Simulation summary

We ran r2SCAN on Zr₃Ti₃Ge₂P (space group P-62m, no. 189) and found that its lowest optical phonon at the zone centre (negative if imaginary) is 146.2 cm⁻¹.

We ran MACE-MPA-0 (machine-learned potential) on Y₂ZnIn (space group P4/mmm, no. 123) (+1.2% uniaxial strain along [001]) and found that its lowest optical phonon at the zone centre (negative if imaginary) is 89.28 cm⁻¹.

When K₂RuO₂F (space group P-3m1, no. 164) is calculated with PET-OMat-S (machine-learned potential), the lowest optical phonon at the zone centre (negative if imaginary) is 89.38 cm⁻¹.

We ran SevenNet-l3i5 (machine-learned potential) on Hf₂Nb₅ (space group R-3m, no. 166) (remark: doubtful: it relaxed to a cell whose proportions differ from the given one's by over 8%) and found that its lowest optical phonon at the zone centre (negative if imaginary) is 76.56 cm⁻¹.

When Ga₃AlAs₂Bi₂ (space group P3m1, no. 156) is calculated with r2SCAN, the lowest optical phonon at the zone centre (negative if imaginary) is 26.96 cm⁻¹.

When In2SnTeO8 (space group Cmmm) (at 6 GPa) is calculated with MACE-MPA-0+D3(BJ) (machine-learned potential), the lowest optical phonon at the zone centre (negative if imaginary) is 27.77 cm⁻¹.

We ran r2SCAN on K₂AlGaTe₄ (space group I-42m, no. 121) and found that its lowest optical phonon at the zone centre (negative if imaginary) is 60.10 cm⁻¹, its mean electronic relative permittivity is 6.031 and its long-wavelength refractive index (mean over directions) is 2.456.

When Ti₃TaNb₂W₃Al₃ (space group Imm2, no. 44) is calculated with N12, the lowest optical phonon at the zone centre (negative if imaginary) is 98.88 cm⁻¹.